Simulation summary

At the DD-PBE0 on HSE06 geometries level, sulfur at the nitrogen position complexed with titanium at the aluminum position in wurtzite AlN [P6_3mc, hexagonal] (charge 0, spin 1, about C3v symmetry, nucleus: Al with 3 N at 1.85 to 1.87 Å and 1 S at 2.20 Å, 3.76 Å from the atom with the most spin, mean of 3 alike) shows a ²⁷Al C_Q of 9.62 MHz and a spin-up minus spin-down electron count in the atom's Voronoi cell of 0.014 electrons.
At the PBEsol on HSE06 geometries level, iridium at the aluminum position in α-Al2O3 [R-3c, rhombohedral] (charge -1, spin 1/2, about C1 symmetry, nucleus: Al with 6 O at 1.82 to 2.03 Å, 2.75 Å from the atom with the most spin) shows a ²⁷Al C_Q of -2.01 MHz and a spin-up minus spin-down electron count in the atom's Voronoi cell of 0.002 electrons.